Calculated properties

cubic ZnSe, In_Zn–N_Se, charge 0, C3v symmetry, local vibrational mode: the highest of 2, mainly a stretch of In-N; r2SCAN; harm. freq. 544 cm^-1; harmonic mode frequency ω (64-site supercell, Brillouin zone sampled at one point) 541 cm^-1; ν̃_harm (¹⁴N → ¹⁵N at the defect's N) 527 cm^-1
4H-SiC in P63mc, #186, V_C–H_i, h configuration on the C sublattice, M(q = +3) = 0 μ_B, M(q = +2) = 1 μ_B, with the q = +3 state metastable; HSE06 (remark: one charge is never the lowest (negative U); other motions may carry the capture; the carrier changes its orbital on the way; one vibration describes it poorly; such barriers missed their lab check, and real ones can be far lower); Marcus-theory energy barrier to electron capture, initial charge +3 0.91 eV
a-SiO2 at a surface coverage of 4.1 OH/nm², reaction O-H* + O-Al(NMe2)2* → (O)2Al(NMe2)* + HNMe2 (later ligand exchange; following O-H* + Al(NMe2)3 → O-Al(NMe2)2* + HNMe2; the grafted Al is bonded to one O and one OH of the surface), cell area 1.45 nm²; HSE06-D3(BJ)//r2SCAN+rVV10 (remark: not checked against measurements; one patch of a glass that a learned potential made); ΔE_r (to separated products, best site found) 0.59 eV
pristine (-111) facet of m-HfO2, F atom (bonded to 3 Hf of the surface) of reacted ClF3 (split into ClF (on O) and 2 × F (on Hf)), adsorbed at an areal density of 0.76/nm²; PBEsol ΔSCF on r2SCAN+rVV10 geometries (remark: not checked against measurements; other products may be lower); E_B(F 1s) minus mean E_B of the 3 F bonded to Cl in gaseous ClF3 -2.48 eV
the gas-phase dissociative ionization e⁻ + AlCl2(NHtBu) → AlCl2⁺ + NHtBu + 2 e⁻; CCSD(T)//ωB97X-D3(BJ) (remark: not checked against measurements); thermodynamic threshold energy at 0 K 12.18 eV
amorphous In-Zn-O with In:Zn = 1:5, Zn atom (bonded to 4 O; 2.35 Å from the defect) at interstitial H (charge -1; as a hydroxyl; nearest metals Zn at 2.4 Å, Zn at 2.4 Å, Zn at 2.4 Å, Zn at 2.6 Å and Zn at 2.7 Å); LAK on r2SCAN geometries (remark: such values missed their lab check; a learned potential made the glass; metals trap two of the electrons, and in HSE06 such forms are almost never as stable as charge +1; includes a lasting rearrangement of the glass; the sign means little, as η is near 1); C_Q(⁶⁷Zn) 21.9 MHz
bare zinc-blende ZnS(110), O atom (bonded to H and C, and to Zn of the surface; donating an H bond to S) of intact adsorbed EtOH, adsorbed at an areal density of 0.82/nm²; HSE06 ΔSCF on r2SCAN+rVV10 geometries (remark: its lab check passed, but had no case like this); O 1s binding energy (referenced to the vacuum level of the adsorbate-free surface, calibrated to one measured line) 538.66 eV
(010)-oriented monoclinic HfO2 between two (001)-oriented TiN electrodes, N atom (bonded to 5 Ti at 2.06 to 2.15 Å; 2.5 Å from the defect's centre; 2.1 Å into the electrode from the electrode's outer plane) at Al on Ti's site (0.4 Å outside the electrode's outer plane) in a stack; PBEsol ΔSCF on r2SCAN geometries (remark: atoms' shifts narrowly missed their lab check; one small model of the interface; the stack has a lower, rebuilt form); N 1s CEBE (zero at E_F, scale calibrated to one measured line) 396.99 eV; N 1s XPS peak shift on the binding-energy scale, measured from the mean position inside the defect-free electrode -0.27 eV; nitrogen 1s chemical shift excluding final-state screening, referred to the average photoemission line inside the electrode when the defect is not present -0.27 eV; final-state shift ΔE_final(N 1s) from the defect-free electrode-interior average 0.00 eV
gas-phase protolytic ligand exchange between MoI4 and HN(CH3)2 forming Mo(N(CH3)2)I3 and HI; PW6B95-D3(BJ)//ωB97X-D3(BJ) (remark: the same calculation in ωB97M-V missed its lab check on transition metals' reaction enthalpies); ΔH_rxn at 298 K 27.3 kJ mol⁻¹
α-Al2O3 in R-3c, #167, Zr_Al–Zr_Al, charge -1, spin 1/2, about Ci symmetry, nucleus: O with 3 Al at 1.82 to 2.11 Å and 1 Zr at 2.15 Å, 2.15 Å from the atom with the most spin, mean of 2 alike; r2SCAN on HSE06 geometries (remark: in a test radical the isotropic part was over 25% off the all-electron value); a_iso(¹⁷O) -6.64 MHz; ¹⁷O anisotropic hfi parameter (A∥ − a)/2 -4.04 MHz
bare GaN(10-10) surface, W atom (in C6O5W; bonded to 6 C, and to Ga of the surface) of reacted W(CO)6 (split into C6O5W (on Ga and N) and O (on Ga)), adsorbed at an areal density of 1.01/nm²; HSE06 ΔSCF on r2SCAN+rVV10 geometries (remark: its lab check passed, but had no case like this; its calibration, in a metal, may not carry over; other products may be lower; less sure for a transition metal in a compound); W 4f7/2 binding energy (referenced to the vacuum level of the adsorbate-free surface, calibrated to one measured line) 36.49 eV
beta-Si3N4 in P63/m, #176, C_Si–Ti_Si, total magnetization (μB): 1 for q = -1, 0 for q = -2, metastable minimum for q = -1; r2SCAN (remark: the spin is unsure; such barriers missed their lab check, and real ones can be far lower); classical electron capture barrier at charge -1 from the configuration coordinate diagram 0.27 eV; Marcus-theory energy barrier to electron capture, initial charge -1 0.14 eV; Marcus activation energy for hole capture by the defect in charge state -2 0.42 eV
amorphous In-Zn oxide (In:Zn = 1:1), Zn atom (bonded to 6 O; 3.74 Å from the defect) at an O vacancy with one H 2.3 Å away (charge -1; as H on metal; the missing O was bonded to 1 In and 3 Zn; the metals nearest to the vacant site are In at 1.9 Å, Zn at 2.0 Å, Zn at 2.2 Å, Zn at 2.2 Å and In at 3.0 Å); r2SCAN (remark: not checked against measurements; a learned potential made the glass; it may ionize in a larger cell; metals trap two of the electrons, and in HSE06 such forms are almost never as stable as charge +1; without the cell's charged background, about 0.2 eV higher per unit of positive charge; with the core hole its sign may differ); initial-state Zn 1s core-level shift (CLS) from the mean Zn binding energy in the defect-free film -0.42 eV; initial-state chemical shift of the Zn 1s XPS binding energy from the same atom's defect-free value 0.07 eV
AlN in F-43m, Te on N's site at the intrinsic stacking fault on (111), charge +1, relative to its site in the bulk on the polar fault's lower-energy side; r2SCAN (VASP) (remark: not checked against measurements; uncertain by about 0.02 eV from the potential step across the fault); site energy at 0.3 Å from the fault center toward the anion face (hexagonal stacking) 0.617 eV; E_seg (hexagonal stacking, 2.2 Å from the fault midplane toward the cation face) 0.080 eV; site energy at 2.8 Å from the fault center toward the anion face (cubic stacking) 0.572 eV; relative energy of the site with local cubic stacking 4.7 Å from the fault midplane on the cation-face side -0.250 eV; relative energy of the site with local cubic stacking 12.3 Å from the fault midplane on the cation-face side 0.006 eV
clean (110) surface of tungsten, surface W atom (bonded to 10 W, and to O of the adsorbate; 0.2 Å above the adsorbate-free surface's top heavy atom) beside reacted WOCl4 (split into ClOW (on W) and 3 × Cl (on W)), adsorbed at an areal density of 0.88/nm²; RPBE ΔSCF on r2SCAN+rVV10 geometries (remark: its lab check passed, but had no case like this; other products may be lower); binding energy of the W 4f7/2 photoemission line (zero at the Fermi level, calibrated using one measured line) 31.69 eV; ΔE_B(W 4f7/2) relative to the substrate line 0.30 eV
amorphous Ga-Zn-O with Ga:Zn = 2:1, Zn atom (bonded to 4 O; 2.70 Å from the defect) at an O vacancy holding two H (charge +2; as one H on metal and a hydroxyl; the missing O was bonded to 2 Ga and 1 Zn; nearest metals Zn at 1.7 Å, Ga at 1.8 Å, Ga at 3.1 Å, Ga at 3.3 Å and Ga at 3.3 Å); HSE06 on r2SCAN geometries (remark: such values missed their lab check; a learned potential made the glass; includes a lasting rearrangement of the glass; the sign means little, as η is near 1); C_Q(⁶⁷Zn) 28.0 MHz
Ru2Al3 in I4/mmm, #139, Br trapped at a vacancy of Al, lowest-energy Al site, Br coordinated by 5 Ru and 5 Al, vacancy formation energy included, Br referenced to Br2 gas and Al to the pure element; PBEsol on rescaled r2SCAN geometries (remark: not checked against measurements); heat of solution without zero-point correction 2.72 eV; dissolution energy with r2SCAN zero-point correction 2.75 eV
elementary step MoO2Br2* → MoOBr2* + O* on CH3-covered Mo(321) with 7.2 preadsorbed CH3 per nm², supercell area of 1.11 nm²; harmonic transition-state theory on RPBE//rev-vdW-DF2 (remark: the layer rearranges into a higher form than its reference, and a lower one may exist; the barrier may be too high, as the path starts above the reactants' lowest state; the search may have missed a lower arrangement of the layer; may be too fast, as any rise to the separated fragments isn't counted); log10 of the forward rate constant in s⁻¹ at 200 °C 1.0; log10 of the forward rate constant in s⁻¹ at 300 °C 3.1; log10 of the forward rate constant in s⁻¹ at 400 °C 4.5
Si in Fd-3m, #227, N on Si's site at the perfect 60° dislocation, Burgers vector 1/2⟨110⟩, line along ⟨110⟩, glide plane (111), core structure: glide set, with a 5/7 ring and its core atoms paired along the line, one defect per 15.4 Å of line; r2SCAN (remark: not checked against measurements); bulk defect level (+1/0) above E_v 0.14 eV; bulk defect level (0/-1) above E_v 0.68 eV
rutile SnO2, P_O center, total magnetization (μB): 0 for q = +7, 1 for q = +6, metastable minimum for q = +6; HSE06 (remark: it has rearranged away from the named sites; one charge is never the lowest (negative U); an unsure charge correction; such energies were too low in their lab check); vertical electron photoionization energy of the defect in charge state +6 2.37 eV; vertical emission energy for radiative hole capture at charge state +6 0.50 eV
Ru(0001), with a quarter layer of O in hcp hollows (2×2), C atom (bonded to 3 H and N; one of 10 alike) of intact adsorbed Ta(NMe2)5, coverage 0.99 per nm²; r2SCAN ΔSCF on r2SCAN+rVV10 geometries (remark: not checked against measurements; the hole is probably overscreened in this small cell); C 1s binding energy plus the adsorbate-free surface's work function, minus the 1s binding energy of C bonded to 3 H and N in gas-phase Ta(NMe2)5 0.15 eV
oxidation in aqueous solution of the Si-Si bond in SiHF-Si on an edge of a ten-silicon-atom cage capped with H, mimicking a (100) face, by H2O2 together with NH3, extra explicit H2O: 3, etchant: 1 M and preassociated, oxidation: multistep; LC-ωPBE-D3(BJ)/SMD//B3LYP-D4 (remark: this method missed its lab check; in ωB97M-V/SMD it lies below a neighboring minimum, so is no barrier from that side); G(TS1) − G(separated reactants) for Si–O bond formation with H transfer at 25 °C 23.4 kJ mol⁻¹
hafnon (HfSiO4), P_Si–P_Si, charge -1, spin 1/2, about C1 symmetry, nucleus: Hf with 8 O at 2.11 to 2.34 Å, 3.78 Å from the atom with the most spin; PBEsol on HSE06 geometries (remark: this charge is never the stable one); net spin within the atom's Voronoi cell 0.027 electrons
amorphous In-Zn-O with In:Zn = 5:1, Zn atom (bonded to 4 O; 2.30 Å from the defect) at two interstitial H from a split H2 (charge 0; as one H on metal and a hydroxyl; the metals nearest to either H are In at 1.8 Å, Zn at 2.3 Å, Zn at 2.4 Å, In at 2.8 Å and In at 2.8 Å); r2SCAN (remark: such values missed their lab check; a learned potential made the glass); C_Q(⁶⁷Zn) 23.0 MHz; asymmetry η_Q of the quadrupole coupling tensor 0.42
surface reaction CH2CHCH2* → CH2CCH2* + H* on nickel-terminated δ-Ni2Si(100) (axes b < a < c) precovered with 1.9 chlorine atoms/nm², supercell area of 1.05 nm²; RPBE//rev-vdW-DF2; activation energy (E_a) relative to the adsorbed reactant state 1.40 eV; E_TS(covered) − E_TS(clean), both relative to the gas phase 0.07 eV
amorphous In-Ga-Zn oxide (In:Ga:Zn = 2:3:1), O atom (of a hydroxyl; neighbours Ga at 2.03 Å (which has 5 O), Ga at 2.05 Å (6 O), Ga at 2.28 Å (6 O); H at 0.978 Å; 0.98 Å from the defect) at interstitial H (charge +1; as a hydroxyl; nearest metals Ga at 2.4 Å, Ga at 2.5 Å, In at 2.7 Å, Ga at 2.9 Å and Ga at 3.0 Å); r2SCAN ΔSCF (remark: a learned potential made the glass; without the cell's charged background, about 0.2 eV higher per unit of positive charge); O 1s core-level shift (CLS) from the mean O binding energy in the pristine film 1.30 eV
hydroxylated h-La2O3(0001) with 10.0 OH nm⁻², C atom (bonded to H, N and C; one of 2 alike) of intact adsorbed pyridine, adsorbed at an areal density of 0.83/nm²; r2SCAN on r2SCAN+rVV10 geometries (remark: one of several forms of this termination; the surface is metastable, as it has a lower form; a little less sure, as it converged slowly); Bader charge of C with the core hole (hole charge included) -0.71 e; Bader electrons gained by the adsorbate upon core-hole creation (overestimates the charge transfer) 0.13
the gas-phase reaction Ru(acac)2(CO)2 + C6H5OH → Ru(OC6H5)(acac)(CO)2 + Hacac, second reactant: a molecular model of a phenolic hydroxyl; surface modeled: an oxidised carbon mask, or a resist; Hacac: acetylacetone (enol), acac: acetylacetonate; ωB97X-D3(BJ); Ru–O bond distance (reacting bond, first reactant) 2.05 Å; Mayer bond order in reactant 1 of the Ru–O bond involved in the reaction 0.96; Hirshfeld charge q_Ru in reactant 1 0.45 e; bond distance d(H–O) (reactant 2, reacting bond) 0.96 Å; Mayer bond order (MBO) of the reactive H–O bond in the second reactant 0.96
shorted metal-ferroelectric-metal structure of Pca2_1 ZrO2(001) with Mo(110) as top and bottom electrodes, 8 cation planes thick, bcc Mo strained to fit the film, abrupt single-domain model, polarization counted from cubic fluorite, with 1 O removed for each outermost cation at its top interface; r2SCAN+rVV10 (remark: not checked against measurements); shift in the average of the top and bottom electron barriers on switching the polarization from down to up -0.44 eV; bias V_TE on the top electrode for degenerate ±P states (linear approximation) -0.28 V
ZnO in P63mc, #186, Hg on Zn's site at the perfect basal screw dislocation, Burgers vector 1/3⟨11-20⟩, line along ⟨11-20⟩, core structure: shuffle set, in the middle of a six-membered ring, one defect per 12.9 Å of line; HSE06 on r2SCAN geometries (remark: the same calculation in r2SCAN missed its lab check in Si); binding energy to the dislocation (positive = attractive) at a Fermi level 0.03 eV above the VBM 0.66 eV; binding energy to the dislocation (positive = attractive) at a Fermi level 2.46 eV above the VBM 0.66 eV
conversion of MoNF5* and H* to MoNF4* and HF* on the mixed Mo–N termination of β-Mo2N(001); RPBE//rev-vdW-DF2 (remark: the program warned about an electronic state; the path's real top is probably higher; only an estimate, as no saddle converged); barrier height from the separately adsorbed reactants 1.26 eV
orthorhombic antipolar Hf0.5Zr0.5O2 (space group No. 61, Pbca) containing calcium on 6.25% and tantalum on 12.5% of its cation sites, fully relaxed Hf13Zr13Ta4Ca2O64 supercell, one special quasi-random structure; r2SCAN+rVV10 (remark: not checked against measurements); calculated E_gap (counting any defect levels) 3.73 eV